DFT results

When BaSr2TeSeS in P1, triclinic (superlattice with a 2 + 2 repeat) is calculated with DFT-r2SCAN, the enthalpy of formation is -2.3 eV atom⁻¹.